With PBEsol, we obtain for In2Cu4Au3 (space group C2/m) a density of 12.93 g/cm³, a lattice constant b of 4.086 Å, a lattice constant c of 8.238 Å, a β of the conventional cell of 103.1 ° and a mean distance from the Cu site to its 12 nearest neighbours of 2.790 Å.

Calculations on Hf4BO3 (space group Pm-3m) with r²SCAN yield a density of 13.31 g/cm³, a mean distance to the nearest neighbour of 2.292 Å, a lattice constant a of 4.585 Å and a mean distance from the O site to its 6 nearest neighbours of 2.292 Å.

Calculations on Cd2Sn2SeTe3 (space group P3m1) with rev-vdW-DF2 yield a density of 5.109 g/cm³, a mean distance to the nearest neighbour of 2.830 Å, a lattice constant a of 4.418 Å, a lattice constant c of 17.77 Å and a mean distance from the Cd site to its 3 nearest neighbours of 2.660 Å.

With HSE06, we obtain for Sr2Ca2PBiO (space group I4mm) a density of 4.609 g/cm³, a mean distance to the nearest neighbour of 2.736 Å, a lattice constant a of 4.686 Å, a lattice constant c of 16.78 Å and a mean distance from the P site to its 9 nearest neighbours of 3.227 Å.